First-principles data

crystal	theory	shortest bond from adsorbate C to surface Ir [Å]	longest C-C bond length within the adsorbate [Å]	longest C-H bond length within the adsorbate [Å]
CCHCHCHC/Ir(211)	rev-vdW-DF2	2.04	1.47	1.10